First-principles data

[PBE0-D3(BJ)/SMD//B3LYP-D4] OH⁻ attack on Si(SiH3)2F-H (a cluster representing silicon) with Si–H cleavage in water, 3 further explicit waters, etchant at 1 mol/L, associative path (remark: this method missed its lab check): Gibbs energy of the reactant complex relative to the separated reactants (25 °C) = 37.6 kJ/mol, Gibbs energy of the intermediate relative to the separated reactants (adduct, 25 °C) = -11.4 kJ/mol, Gibbs energy of the second transition state relative to the separated reactants (Si-H breaks and 2 H transfers, 25 °C) = 25.9 kJ/mol, Gibbs energy of the product complex relative to the separated reactants (25 °C) = -84.7 kJ/mol
[ωB97M-V/SMD//B3LYP-D4] the aqueous cleavage of the Y-O bond of Y(OH)2(H2O)-OSi(OH)3 (a cluster model of a silicate of Y) by HF with H3O⁺, 3 further explicit waters, etchant at 1 mol/L, its parts already together, a path on which the metal first binds the new group (remark: this method missed its lab check; includes the metal's uptake of water; the metal may hold too few waters; forms with a further bridge, which can be much lower, were left out): Gibbs energy of the reactant complex relative to the separated reactants (25 °C) = -144.8 kJ/mol, Gibbs energy of the first transition state relative to the separated reactants (Y-F forms, 25 °C) = -132.7 kJ/mol, Gibbs energy of the first intermediate relative to the separated reactants (with the bond whole and a new group other than water on the metal, 25 °C) = -184.6 kJ/mol, Gibbs energy of the second intermediate relative to the separated reactants (with the bond whole and a new group other than water on the metal, 25 °C) = -133.0 kJ/mol, Gibbs energy of the product complex relative to the separated reactants (25 °C) = -135.7 kJ/mol
[LC-ωPBE-D3(BJ)/SMD//B3LYP-D4] Si-H scission by HCl (aq., SiH(SiH3)2-H cluster for Si), 3 further explicit waters, etchant at 1 mol/L, its parts already together, direct path with no adduct (remark: this method missed its lab check): Gibbs energy of the reactant complex relative to the separated reactants (25 °C) = 28.2 kJ/mol, Gibbs energy of the transition state relative to the separated reactants (Si-Cl forms, Si-H breaks and 2 H transfers, 25 °C) = 105.3 kJ/mol, Gibbs energy of the product complex relative to the separated reactants (25 °C) = -14.2 kJ/mol
[r²SCAN-D4/SMD//B3LYP-D4] the aqueous cleavage of the Si-H bond of Si(SiH3)3-H (a cluster model of silicon) by H2F3⁻, 3 further explicit waters, etchant at 1 mol/L, associative path (remark: this method missed its lab check): Gibbs energy of the reactant complex relative to the separated reactants (25 °C) = 31.6 kJ/mol, Gibbs energy of the first transition state relative to the separated reactants (Si-F forms and 3 H transfers, 25 °C) = 73.3 kJ/mol, Gibbs energy of the intermediate relative to the separated reactants (adduct, 25 °C) = 64.9 kJ/mol, Gibbs energy of the second transition state relative to the separated reactants (Si-H breaks and H transfer, 25 °C) = 70.8 kJ/mol, Gibbs energy of the product complex relative to the separated reactants (25 °C) = -16.3 kJ/mol
[PBE0-D3(BJ)/SMD//B3LYP-D4] the aqueous cleavage of the Ge-O bond of GeH(GeH3)2-OH (a cluster model of germanium) by H2O2 (keeping its O-O bond), 3 further explicit waters, etchant at 1 mol/L, associative path (remark: this method missed its lab check): Gibbs energy of the reactant complex relative to the separated reactants (25 °C) = 18.5 kJ/mol, Gibbs energy of the first transition state relative to the separated reactants (Ge-O forms and 2 H transfers, 25 °C) = 92.4 kJ/mol, Gibbs energy of the intermediate relative to the separated reactants (adduct, 25 °C) = 91.7 kJ/mol, Gibbs energy of the second transition state relative to the separated reactants (Ge-O breaks and 2 H transfers, 25 °C) = 91.7 kJ/mol, Gibbs energy of the product complex relative to the separated reactants (25 °C) = 13.3 kJ/mol
[ωB97M-V/SMD//B3LYP-D4] Ga-As cleavage by aqueous acetic acid in a Ga(OH)2(H2O)-AsH2 cluster representing GaAs, 3 further explicit waters, etchant at 1 mol/L, a path on which the metal first binds the new group (remark: this method missed its lab check; includes the metal's uptake of water; the metal may hold too few waters): Gibbs energy of the reactant complex relative to the separated reactants (25 °C) = -5.5 kJ/mol, Gibbs energy of the first transition state relative to the separated reactants (3 H transfers, 25 °C) = 88.9 kJ/mol, Gibbs energy of the first intermediate relative to the separated reactants (with the bond whole and no new group other than water on the metal, 25 °C) = 28.5 kJ/mol, Gibbs energy of the second transition state relative to the separated reactants (Ga-O forms and H transfer, 25 °C) = 30.1 kJ/mol, Gibbs energy of the second intermediate relative to the separated reactants (with the bond whole and a new group other than water on the metal, 25 °C) = 9.1 kJ/mol, Gibbs energy of the product complex relative to the separated reactants (25 °C) = -3.4 kJ/mol
[PBE0-D3(BJ)/SMD//B3LYP-D4] Si–Si bond scission by OH⁻ in water for the silicon model cluster SiH2(OH)–SiH(SiH3)2, 3 further explicit waters, etchant at 1 mol/L, direct path with no adduct (remark: this method missed its lab check): Gibbs energy of the reactant complex relative to the separated reactants (25 °C) = -18.2 kJ/mol, Gibbs energy of the first transition state relative to the separated reactants (Si-O forms, Si-Si breaks and H transfer, 25 °C) = 53.8 kJ/mol, Gibbs energy of the intermediate relative to the separated reactants (with the bond broken and a new group on the center, 25 °C) = -27.9 kJ/mol, Gibbs energy of the second transition state relative to the separated reactants (H transfer, 25 °C) = -19.4 kJ/mol, Gibbs energy of the product complex relative to the separated reactants (25 °C) = -76.2 kJ/mol
[ωB97M-V/SMD//B3LYP-D4] cleavage of the silicon–chlorine bond by aqueous F⁻ on a halogen-etched silicon surface modeled as a Si(SiH3)3–Cl cluster, 1 further explicit water, etchant at 1 mol/L, associative path (remark: this method missed its lab check; with so few waters the separated reactants lie too high, so the etchant seems too reactive): Gibbs energy of the reactant complex relative to the separated reactants (25 °C) = 18.7 kJ/mol, Gibbs energy of the intermediate relative to the separated reactants (adduct, 25 °C) = -67.3 kJ/mol, Gibbs energy of the product complex relative to the separated reactants (25 °C) = -72.7 kJ/mol
[r²SCAN-D4/SMD//B3LYP-D4] water-induced rupture of the Ge–Ge bond in the model SiGe cluster Ge(GeH3)(SiH3)(OH)-GeH3 in aqueous medium, 3 further explicit waters, in pure water, direct path with no adduct (remark: this method missed its lab check): Gibbs energy of the reactant complex relative to the separated reactants (25 °C) = 12.6 kJ/mol, Gibbs energy of the transition state relative to the separated reactants (Ge-O forms, Ge-Ge breaks and H transfer, 25 °C) = 140.4 kJ/mol, Gibbs energy of the product complex relative to the separated reactants (25 °C) = 19.2 kJ/mol
[ωB97M-V/SMD//B3LYP-D4] Ge-Ge bond oxidation by HO2⁻ in water (Ge cluster model Ge(GeH3)2(OH)-GeH3), 3 further explicit waters, etchant at 1 mol/L, one-step oxidation (remark: this method missed its lab check): Gibbs energy of the reactant complex relative to the separated reactants (25 °C) = 8.2 kJ/mol, Gibbs energy of the transition state relative to the separated reactants (2 Ge-O bonds form, Ge-Ge breaks, O-O breaks and H transfer, 25 °C) = 80.2 kJ/mol, Gibbs energy of the product complex relative to the separated reactants (25 °C) = -347.4 kJ/mol
[ωB97M-V/C-PCM//B3LYP-D4] the aqueous cleavage of the Hf-N bond of Hf(OH)3-NHHf(OH)3 (a cluster model of the oxidised surface of a nitride of Hf) by HCl, 3 further explicit waters, etchant at 1 mol/L, its parts already together, a path on which the metal first binds the new group (remark: this method missed its lab check; includes the metal's uptake of water; the metal may hold too few waters; forms with a further bridge, which can be much lower, were left out): Gibbs energy of the reactant complex relative to the separated reactants (25 °C) = -218.0 kJ/mol, Gibbs energy of the first transition state relative to the separated reactants (Hf-Cl forms, 25 °C) = -208.1 kJ/mol, Gibbs energy of the intermediate relative to the separated reactants (with the bond whole and a new group other than water on the metal, 25 °C) = -268.5 kJ/mol, Gibbs energy of the second transition state relative to the separated reactants (Hf-N breaks, 25 °C) = -192.1 kJ/mol, Gibbs energy of the product complex relative to the separated reactants (25 °C) = -282.3 kJ/mol
[ωB97M-V/SMD//B3LYP-D4] the aqueous cleavage of the Si-O bond of Si(OSiH3)2(CH3)-OSiH3 (a cluster model of a low-k organosilicate) by NH2O⁻, 3 further explicit waters, etchant at 1 mol/L, associative path (remark: this method missed its lab check): Gibbs energy of the reactant complex relative to the separated reactants (25 °C) = 35.6 kJ/mol, Gibbs energy of the first transition state relative to the separated reactants (Si-O forms, 25 °C) = 40.2 kJ/mol, Gibbs energy of the intermediate relative to the separated reactants (adduct, 25 °C) = 5.0 kJ/mol, Gibbs energy of the second transition state relative to the separated reactants (Si-O breaks, 25 °C) = 42.8 kJ/mol, Gibbs energy of the product complex relative to the separated reactants (25 °C) = 8.3 kJ/mol
[ωB97M-V/C-PCM//B3LYP-D4] NH3-promoted aqueous Si–Cl hydrolysis in Si(SiH3)3–Cl (a model cluster for Si after halogen etching), 3 further explicit waters, etchant at 1 mol/L, associative path (remark: this method missed its lab check): Gibbs energy of the reactant complex relative to the separated reactants (25 °C) = 25.4 kJ/mol, Gibbs energy of the intermediate relative to the separated reactants (adduct, 25 °C) = 17.6 kJ/mol, Gibbs energy of the product complex relative to the separated reactants (25 °C) = -39.9 kJ/mol
[ωB97M-V/C-PCM//B3LYP-D4] Si–O bond cleavage in the gallium silicate cluster model Si(OH)3–OGa(OH)2(H2O) by F⁻ in aqueous solution, 3 further explicit waters, etchant at 1 mol/L, associative path (remark: this method missed its lab check; includes the metal's uptake of water; the metal may hold too few waters; forms with a further bridge, which can be much lower, were left out): Gibbs energy of the reactant complex relative to the separated reactants (25 °C) = -24.8 kJ/mol, Gibbs energy of the first transition state relative to the separated reactants (Si-F forms, 25 °C) = 41.3 kJ/mol, Gibbs energy of the intermediate relative to the separated reactants (adduct, 25 °C) = -16.7 kJ/mol, Gibbs energy of the second transition state relative to the separated reactants (Si-O breaks, 25 °C) = -7.6 kJ/mol, Gibbs energy of the product complex relative to the separated reactants (25 °C) = -28.2 kJ/mol
[LC-ωPBE-D3(BJ)/SMD//B3LYP-D4] aqueous Al-Sb scission with OH⁻ as the etching species (Al(OH)2(H2O)-SbH2 cluster for AlSb), 3 further explicit waters, etchant at 1 mol/L, hydrolysis (remark: this method missed its lab check; includes the metal's uptake of water; the metal may hold too few waters): Gibbs energy of the reactant complex relative to the separated reactants (25 °C) = -57.4 kJ/mol, Gibbs energy of the first transition state relative to the separated reactants (Al-Sb breaks, 25 °C) = -47.4 kJ/mol, Gibbs energy of the intermediate relative to the separated reactants (with the bond broken and no new group other than water on the metal, 25 °C) = -60.1 kJ/mol, Gibbs energy of the second transition state relative to the separated reactants (H transfer, 25 °C) = -51.9 kJ/mol, Gibbs energy of the product complex relative to the separated reactants (25 °C) = -124.9 kJ/mol
[LC-ωPBE-D3(BJ)/SMD//B3LYP-D4] reaction Ge(GeH3)2F-GeH3 + H2O (Ge-Ge cleavage, aqueous, Ge cluster model), 3 further explicit waters, in pure water, direct path with no adduct (remark: this method missed its lab check): Gibbs energy of the reactant complex relative to the separated reactants (25 °C) = 18.1 kJ/mol, Gibbs energy of the transition state relative to the separated reactants (Ge-O forms, Ge-Ge breaks and H transfer, 25 °C) = 165.3 kJ/mol, Gibbs energy of the product complex relative to the separated reactants (25 °C) = 12.6 kJ/mol
[r²SCAN-D4/SMD//B3LYP-D4] breaking of the germanium-germanium bond in Ge(GeH3)3-GeH3 (a molecular model of germanium) by the OH⁻ ion in water, 3 further explicit waters, etchant at 1 mol/L, direct path with no adduct (remark: this method missed its lab check): Gibbs energy of the reactant complex relative to the separated reactants (25 °C) = 27.8 kJ/mol, Gibbs energy of the first transition state relative to the separated reactants (Ge-O forms, Ge-Ge breaks and H transfer, 25 °C) = 91.1 kJ/mol, Gibbs energy of the intermediate relative to the separated reactants (with the bond broken and a new group on the center, 25 °C) = 95.7 kJ/mol, Gibbs energy of the second transition state relative to the separated reactants (H transfer, 25 °C) = 105.0 kJ/mol, Gibbs energy of the product complex relative to the separated reactants (25 °C) = 43.2 kJ/mol
[PBE0-D3(BJ)/SMD//B3LYP-D4] the aqueous cleavage of the Si-Ge bond of SiH2(OH)-GeH3 (a cluster model of SiGe) by OH⁻, 3 further explicit waters, etchant at 1 mol/L, associative path (remark: this method missed its lab check): Gibbs energy of the reactant complex relative to the separated reactants (25 °C) = -17.5 kJ/mol, Gibbs energy of the first transition state relative to the separated reactants (Si-O forms, 25 °C) = 45.5 kJ/mol, Gibbs energy of the first intermediate relative to the separated reactants (adduct, 25 °C) = 8.8 kJ/mol, Gibbs energy of the second intermediate relative to the separated reactants (with the bond broken and a new group on the center, 25 °C) = -28.0 kJ/mol, Gibbs energy of the third transition state relative to the separated reactants (H transfer, 25 °C) = -15.6 kJ/mol, Gibbs energy of the product complex relative to the separated reactants (25 °C) = -78.2 kJ/mol
[ωB97M-V/C-PCM//B3LYP-D4] aqueous In-N scission with HF2⁻ as the etching species (In(OH)F(H2O)-NHIn(OH)2(H2O) cluster for InN), 3 further explicit waters, etchant at 1 mol/L, a path on which the metal first binds the new group (remark: this method missed its lab check; includes the metal's uptake of water; the metal may hold too few waters; forms with a further bridge, which can be much lower, were left out): Gibbs energy of the reactant complex relative to the separated reactants (25 °C) = -60.8 kJ/mol, Gibbs energy of the first transition state relative to the separated reactants (In-F forms, 25 °C) = -33.1 kJ/mol, Gibbs energy of the first intermediate relative to the separated reactants (with the bond whole and a new group other than water on the metal, 25 °C) = -98.3 kJ/mol, Gibbs energy of the second transition state relative to the separated reactants (In-F forms, 25 °C) = -57.9 kJ/mol, Gibbs energy of the second intermediate relative to the separated reactants (with the bond whole and a new group other than water on the metal, 25 °C) = -108.2 kJ/mol, Gibbs energy of the third transition state relative to the separated reactants (In-N breaks, 25 °C) = -30.1 kJ/mol
[PBE0-D3(BJ)/SMD//B3LYP-D4] aqueous cleavage of the Y-O bond of Y(OH)2(H2O)-OSi(OH)3 (a cluster model of a silicate of Y) by water, 3 further explicit waters, in pure water, hydrolysis (remark: this method missed its lab check; includes the metal's uptake of water; the metal may hold too few waters; forms with a further bridge, which can be much lower, were left out): Gibbs energy of the reactant complex relative to the separated reactants (25 °C) = -35.9 kJ/mol, Gibbs energy of the transition state relative to the separated reactants (Y-O breaks, 25 °C) = 2.2 kJ/mol, Gibbs energy of the product complex relative to the separated reactants (25 °C) = -20.6 kJ/mol
[ωB97M-V/C-PCM//B3LYP-D4] aqueous cleavage of the Si-O bond of Si(OPO(OH)2)(OSiH3)2-OSiH3 (a cluster model of SiO2) by acid hydrolysis with H3O⁺, 3 further explicit waters, etchant at 1 mol/L, associative path (remark: this method missed its lab check; probably too high, as the hydronium must stay beside the bond): Gibbs energy of the reactant complex relative to the separated reactants (25 °C) = 14.3 kJ/mol, Gibbs energy of the first transition state relative to the separated reactants (Si-O forms, 25 °C) = 63.4 kJ/mol, Gibbs energy of the first intermediate relative to the separated reactants (adduct, 25 °C) = 57.3 kJ/mol, Gibbs energy of the second transition state relative to the separated reactants (H transfer, 25 °C) = 68.0 kJ/mol, Gibbs energy of the second intermediate relative to the separated reactants (adduct, 25 °C) = 67.6 kJ/mol, Gibbs energy of the third transition state relative to the separated reactants (Si-O breaks and H transfer, 25 °C) = 68.3 kJ/mol
[LC-ωPBE-D3(BJ)/SMD//B3LYP-D4] the aqueous cleavage of the Ta-O bond of TaO(OH)2-OTaO(OH)2 (a cluster model of Ta2O5) by acid hydrolysis with H3O⁺, 3 further explicit waters, etchant at 1 mol/L, hydrolysis (remark: this method missed its lab check; includes the metal's uptake of water; the metal may hold too few waters; forms with a further bridge, which can be much lower, were left out): Gibbs energy of the reactant complex relative to the separated reactants (25 °C) = -78.8 kJ/mol, Gibbs energy of the transition state relative to the separated reactants (Ta-O breaks, 25 °C) = -0.6 kJ/mol, Gibbs energy of the product complex relative to the separated reactants (25 °C) = -9.6 kJ/mol
[ωB97M-V/SMD//B3LYP-D4] aqueous cleavage of the Si-H bond of Si(OH)-H on an edge of a ten-atom cage cut from silicon and capped with H, as on a (100) face (a cluster model of silicon) by water, 3 further explicit waters, in pure water, associative path (remark: this method missed its lab check): Gibbs energy of the reactant complex relative to the separated reactants (25 °C) = 11.2 kJ/mol, Gibbs energy of the intermediate relative to the separated reactants (adduct, 25 °C) = 88.7 kJ/mol, Gibbs energy of the second transition state relative to the separated reactants (Si-H breaks and 2 H transfers, 25 °C) = 106.6 kJ/mol, Gibbs energy of the product complex relative to the separated reactants (25 °C) = -62.5 kJ/mol
[r²SCAN-D4/SMD//B3LYP-D4] Ge-O bond breaking by HF(aq) in SiGe modeled as a GeH2(SiH3)-OH cluster, 3 further explicit waters, etchant at 1 mol/L, associative path (remark: this method missed its lab check): Gibbs energy of the reactant complex relative to the separated reactants (25 °C) = 13.6 kJ/mol, Gibbs energy of the first transition state relative to the separated reactants (Ge-F forms and 4 H transfers, 25 °C) = 50.9 kJ/mol, Gibbs energy of the intermediate relative to the separated reactants (adduct, 25 °C) = 10.9 kJ/mol, Gibbs energy of the product complex relative to the separated reactants (25 °C) = 10.6 kJ/mol
[ωB97M-V/SMD//B3LYP-D4] Zr-O bond breaking by HBr(aq) in ZrO2 modeled as a Zr(OH)3-OZr(OH)3 cluster, 3 further explicit waters, etchant at 1 mol/L, its parts already together, a path on which the metal first binds the new group (remark: this method missed its lab check; includes the metal's uptake of water; the metal may hold too few waters; forms with a further bridge, which can be much lower, were left out): Gibbs energy of the reactant complex relative to the separated reactants (25 °C) = -101.5 kJ/mol, Gibbs energy of the first transition state relative to the separated reactants (Zr-Br forms, 25 °C) = -76.7 kJ/mol, Gibbs energy of the intermediate relative to the separated reactants (with the bond whole and a new group other than water on the metal, 25 °C) = -118.9 kJ/mol, Gibbs energy of the second transition state relative to the separated reactants (Zr-O breaks, 25 °C) = -65.0 kJ/mol, Gibbs energy of the product complex relative to the separated reactants (25 °C) = -76.1 kJ/mol
[ωB97M-V/SMD//B3LYP-D4] Si-N bond breaking in silicon nitride (modeled by the cluster Si(OH)3-N(SiH3)2) by H2O with assistance from 1,2-ethanediamine in aqueous solution, 3 further explicit waters, etchant at 1 mol/L, associative path (remark: this method missed its lab check): Gibbs energy of the reactant complex relative to the separated reactants (25 °C) = 3.9 kJ/mol, Gibbs energy of the first transition state relative to the separated reactants (Si-O forms and H transfer, 25 °C) = 56.3 kJ/mol, Gibbs energy of the first intermediate relative to the separated reactants (adduct, 25 °C) = 33.1 kJ/mol, Gibbs energy of the second transition state relative to the separated reactants (H transfer, 25 °C) = 63.5 kJ/mol, Gibbs energy of the second intermediate relative to the separated reactants (adduct, 25 °C) = 52.5 kJ/mol, Gibbs energy of the product complex relative to the separated reactants (25 °C) = -20.9 kJ/mol
[LC-ωPBE-D3(BJ)/SMD//B3LYP-D4] aqueous cleavage of the Si-N bond of SiF-NH at a corner of the cage Si4(NH)6, whose other corners bear H (a cluster model of silicon nitride) by water, 3 further explicit waters, in pure water, associative path (remark: this method missed its lab check): Gibbs energy of the reactant complex relative to the separated reactants (25 °C) = 6.8 kJ/mol, Gibbs energy of the first transition state relative to the separated reactants (Si-O forms and 3 H transfers, 25 °C) = 68.9 kJ/mol, Gibbs energy of the first intermediate relative to the separated reactants (adduct, 25 °C) = -38.8 kJ/mol, Gibbs energy of the second intermediate relative to the separated reactants (adduct, 25 °C) = -37.9 kJ/mol, Gibbs energy of the second transition state relative to the separated reactants (Si-N breaks, 25 °C) = -26.9 kJ/mol, Gibbs energy of the product complex relative to the separated reactants (25 °C) = -99.0 kJ/mol
[r²SCAN-D4/SMD//B3LYP-D4] aqueous cleavage of the Si-N bond of SiF3-NHSiH3 (a cluster model of silicon nitride) by acetic acid, 3 further explicit waters, etchant at 1 mol/L, associative path (remark: this method missed its lab check): Gibbs energy of the reactant complex relative to the separated reactants (25 °C) = 20.9 kJ/mol, Gibbs energy of the first intermediate relative to the separated reactants (adduct, 25 °C) = 5.9 kJ/mol, Gibbs energy of the second intermediate relative to the separated reactants (adduct, 25 °C) = 8.9 kJ/mol, Gibbs energy of the third intermediate relative to the separated reactants (adduct, 25 °C) = -14.7 kJ/mol, Gibbs energy of the fourth transition state relative to the separated reactants (Si-O forms, 25 °C) = 7.5 kJ/mol, Gibbs energy of the fourth intermediate relative to the separated reactants (adduct, 25 °C) = -10.7 kJ/mol
[PBE0-D3(BJ)/SMD//B3LYP-D4] aqueous cleavage of the Si-O bond of Si(OH)2-O in the ring Si(OH)2O(SiH2O)3 (a cluster model of SiO2) by HF2⁻, 3 further explicit waters, etchant at 1 mol/L, associative path (remark: this method missed its lab check): Gibbs energy of the reactant complex relative to the separated reactants (25 °C) = 10.1 kJ/mol, Gibbs energy of the first transition state relative to the separated reactants (Si-F forms, 25 °C) = 50.2 kJ/mol, Gibbs energy of the intermediate relative to the separated reactants (adduct, 25 °C) = 35.3 kJ/mol, Gibbs energy of the second transition state relative to the separated reactants (Si-O breaks and H transfer, 25 °C) = 44.4 kJ/mol, Gibbs energy of the product complex relative to the separated reactants (25 °C) = 12.4 kJ/mol
[LC-ωPBE-D3(BJ)/SMD//B3LYP-D4] aqueous oxidation of the Si-Si bond of SiH3-SiH3 (a cluster model of silicon) by H2SO5, 3 further explicit waters, etchant at 1 mol/L, its parts already together, one-step oxidation (remark: this method missed its lab check): Gibbs energy of the reactant complex relative to the separated reactants (25 °C) = 26.4 kJ/mol, Gibbs energy of the transition state relative to the separated reactants (2 Si-O bonds form, Si-Si breaks, O-O breaks and 2 H transfers, 25 °C) = 153.6 kJ/mol, Gibbs energy of the product complex relative to the separated reactants (25 °C) = -477.1 kJ/mol
[ωB97M-V/C-PCM//B3LYP-D4] aqueous-phase oxidation of the germanium–hydrogen bond of Ge(GeH3)2(OH)-H, a cluster representing germanium, by peroxyacetic acid, 3 further explicit waters, etchant at 1 mol/L, one-step oxidation (remark: this method missed its lab check): Gibbs energy of the reactant complex relative to the separated reactants (25 °C) = 25.6 kJ/mol, Gibbs energy of the product complex relative to the separated reactants (25 °C) = -358.7 kJ/mol
[PBE0-D3(BJ)/SMD//B3LYP-D4] aqueous etch step in which H2O, aided by the F⁻ ion, breaks the Si-O bond of the SiO2 model cluster Si(OSiH3)2F-OSiH3, 3 further explicit waters, etchant at 1 mol/L, associative path (remark: this method missed its lab check): Gibbs energy of the reactant complex relative to the separated reactants (25 °C) = 27.2 kJ/mol, Gibbs energy of the first transition state relative to the separated reactants (Si-O forms, 25 °C) = 53.2 kJ/mol, Gibbs energy of the first intermediate relative to the separated reactants (adduct, 25 °C) = 39.7 kJ/mol, Gibbs energy of the second transition state relative to the separated reactants (2 H transfers, 25 °C) = 45.9 kJ/mol, Gibbs energy of the second intermediate relative to the separated reactants (adduct, 25 °C) = 37.4 kJ/mol, Gibbs energy of the third transition state relative to the separated reactants (Si-O breaks and H transfer, 25 °C) = 48.4 kJ/mol